Calculated properties

OH-terminated α-cristobalite SiO2(101) with 4.9 single Si-OH groups per nm², band of the antisymmetric N-C stretch of CH2 bonded to C and N (mixed with the rock of CH3 bonded to C; rock of CH2 bonded to C and N; one mode per cell) at the reacting site after the step O-SiMe3* + SiH2(NEt2)2 → O-SiH2(NEt2)* + SiMe3(NEt2) (earlier: SiMe3(NMe2) binds at O-H and loses NMe2 as HNMe2), cell area 1.6 nm²; r²SCAN+rVV10 (remark: not checked against measurements; the product may have lower forms); IR band intensity per simulation cell (electric field along the surface normal): 19 km/mol
bare W(110), band of the C-H stretch of CH bonded to two C and two W (mixed with the C-H stretch of CH bonded to two C and W; one mode per cell) at the reacting site after the step aniline → NHPh* + H* (aniline dissociates at a bond to H), 1.1 nm² cell; r²SCAN+rVV10 (remark: not checked against measurements; the product may have lower forms); IR band intensity per simulation cell (electric field along the surface normal): 0.0 km/mol
pristine Ir(111), band of the rock of CH3 bonded to N (the 2nd highest in wavenumber of 3 such; one mode per cell) at the reacting site before the step SiMe3* → SiMe2* + Me* (earlier: SiMe3(NMe2) dissociates at its bond to NMe2), cell area 1.0 nm²; rev-vdW-DF2 (remark: not checked against measurements); IR band intensity per simulation cell (electric field along the surface normal): 0.0 km/mol
hydroxylated (-111) surface of monoclinic HfO2 with 2.3 terminal OH/nm² and 2.3 bridging OH/nm², band of the bend of OH bonded to two Hf (the lower in wavenumber of 2 such; one mode per cell) at the reacting site before the step O-H* + AlEt3 → O-AlEt2* + C2H6, cell area 1.3 nm²; DFT-PBEsol (remark: not checked against measurements); IR band intensity per simulation cell (electric field along the surface normal): 25 km/mol
Si(100)-(2×1), with one H on each dimer atom, band of the bend of SiH bonded to three Si (2 modes per cell) at the reacting site before the step Si-H* + Hf(NEtMe)4 → Si-NEtMe* + HfH(NEtMe)3, 1.2 nm² cell; DFT-PBEsol (remark: not checked against measurements); IR band intensity per simulation cell (electric field along the surface normal): 0.1 km/mol
β-Si3N4(0001) with 6.0 NH2 and 6.0 NH per nm², band of the Si-C stretch of CH3 bonded to Si (mixed with the symmetric Si-N stretch of NH bonded to two Si; one mode per cell) at the reacting site after the step N-H* + SiMe3Cl → N-SiMe3* + HCl, 1.5 nm² cell; DFT-PBEsol (remark: not checked against measurements; the product may have lower forms; less sure, as it couples to atoms that were held); IR band intensity per simulation cell (electric field along the surface normal): 0.1 km/mol
hydroxylated α-Al2O3(0001), with 15.3 bridging OH per nm², band of the rock of CH2 bonded to C and Zn (one mode per cell) at the reacting site after the step O-SiMe3* + ZnEt2 → O-ZnEt* + SiMe3Et (earlier: SiMe3(NMe2) binds at O-H and loses NMe2 as HNMe2), 1.4 nm² cell; DFT-PBEsol (remark: not checked against measurements; another conformer than in r2SCAN+rVV10; the product may have lower forms); IR band intensity per simulation cell (electric field along the surface normal): 1.5 km/mol
AlN(10-10) (bare), band of the C-H stretch of CH3 bonded to N (the 2nd highest in wavenumber of 6 such; 2 modes per cell) at the reacting site after the step Hf(NMe2)4 → Hf(NMe2)3* + NMe2*, cell area 0.9 nm²; r²SCAN+rVV10 (remark: not checked against measurements; the product may have lower forms); IR band intensity per simulation cell (electric field along the surface normal): 0.2 km/mol
GaN(0001) surface with 75% of the surface Ga sites terminated by NH2 and 25% by NH3, band of the N-H stretch of hydrogen-bonded NH3 bonded to Ga (the 3rd highest in wavenumber of 3 such; 3 modes per cell), cell area 1.0 nm²; r²SCAN+rVV10 (remark: not checked against measurements; the slab has an unscreened polarization field); IR band intensity per simulation cell (electric field along the surface normal): 1.8 km/mol
pristine Mo(110), band of the bend of CH bonded to two C and two Mo (the 7th highest in wavenumber of 7 such; 3 modes per cell) at the reacting site before the step C5H5* → C5H4* + H* (earlier: Cp is adsorbed alone), cell area 1.1 nm²; r²SCAN+rVV10 (remark: not checked against measurements); IR band intensity per simulation cell (electric field along the surface normal): 4.9 km/mol
Ge(110) with adsorbed H covering the rest of the surface, band of the Ge-H stretch of GeH bonded to three Ge (one mode per cell) beside the reacting site before the step SiH4(g) → SiH3* + H* (at two bonded surface atoms (bare Ge and bare Ge)), cell area 1.4 nm²; r²SCAN+rVV10 (remark: not checked against measurements); IR band intensity per simulation cell (electric field along the surface normal): 17 km/mol
Si0.5Ge0.5(100) dimer row with OH on Si and H on Ge in every dimer, alternating side to side, band of the bend of GeH bonded to Ge and two Si (the higher in wavenumber of 2 such; one mode per cell) at the reacting site after the step O-H* + MoO2Cl2 → O-MoO2Cl* + HCl, cell area 1.2 nm²; DFT-PBEsol (remark: not checked against measurements; one random arrangement of the alloy; the product may have lower forms); IR band intensity per simulation cell (electric field along the surface normal): 0.3 km/mol
amorphous Ta2O5 with 4.7 OH per nm², band of the bend of OH bonded to Ta (the 3rd highest in wavenumber of 3 such; one mode per cell), 1.3 nm² cell; DFT-PBEsol (remark: not checked against measurements; one small patch, and a learned potential made the glass; less sure, as it couples to atoms that were held; rough, from few k-points); absolute IR intensity A per cell (E ∥ surface, both directions summed): 310 km/mol
pristine Ru(0001), band of the umbrella of CH3 bonded to N (2 modes per cell) at the reacting site before the step SiMe3* → SiMe2* + Me* (earlier: SiMe3(NMe2) dissociates at its bond to NMe2), cell area 1.0 nm²; DFT-PBEsol (remark: not checked against measurements); IR band intensity per simulation cell (electric field along the surface normal): 2.4 km/mol
a-InGaZnO4 (6.9 OH/nm²), band of the bend of OH bonded to Ga and In (the higher in wavenumber of 2 such; one mode per cell) at the reacting site after the step O-H* + O-MoO2Cl* → (O)2MoO2* + HCl (earlier: MoO2Cl2 binds at O-H and loses Cl as HCl), cell area 1.2 nm²; rev-vdW-DF2 (remark: not checked against measurements; one small patch, and a learned potential made the glass; the product may have lower forms); IR band intensity per simulation cell (electric field along the surface normal): 2.9 km/mol